0.68 µm of AlInP2, doped to 1e15 cm⁻³ by PBE phonon scattering with HSE06-matched bands in an energy-diffusion equation => electron drift velocity vd at breakdown 0.598 10⁷ cm/s
monoclinic ordered Mg₀.₅Cd₀.₅Cl₂ (space group P2/m, no. 10) by r2SCAN+rVV10 => ρ_calc 3.28 g cm⁻³, signed distance to the hull of all other phases (positive above) 10 meV/atom, cohesive energy Ec 3.22 eV per atom
NiAs-type vanadium(II) sulfide, no spin by r2SCAN+rVV10 => ρ_calc 5.25 g cm⁻³, cohesive energy Ec 5.06 eV per atom, density of states at the Fermi level 0.71 per eV per atom [experiment: VS (hexagonal, P63/mmc): density = 4.89 g/cm³ (theoretical density)]
tetragonal Cl₂F₂Pb (space group I4/mmm, no. 139) by r2SCAN+rVV10 => calculated bandgap 1.83 eV